compound	space group	system	functional	EA [eV]
SrScAgSeTe2	Cmcm	(110) surface, 8.1 Å film	vdW-DF3-opt2	3.83